Computed values

formula, space group, case, functional, result
K4PtAs2, "R-3m, rhombohedral", -, r2SCAN+rVV10, K RMS displacement per axis at 298 K 0.175 Å; Pt RMS displacement per axis at 298 K 0.140 Å; As RMS displacement per axis at 298 K 0.158 Å
SrGeS2, "Pmc21, orthorhombic", evaluated at temperature T = 300 K, DFT-r2SCAN, κph ∥ a 2.9 W/m·K; lattice thermal conductivity along the b axis 2.1 W/m·K; κph ∥ c 1.9 W/m·K